First-principles data

At the HSE06+BSE level, orthorhombic-I hafnium dioxide in Pbca (under uniaxial strain of +2% in the [100] direction) shows a refractive index at λ = 589 nm from the Bethe–Salpeter equation of 2.227. Measurements on unstrained HfO2 (phase not stated) find a refractive index of 2.08 (at 600 nm, 298 K).
According to HSE06+BSE, alpha-silver gallate in R-3m (+1.6% strain along the [0001] axis, no transverse cell relaxation) has a refractive index at λ = 589 nm from the Bethe–Salpeter equation of 2.535.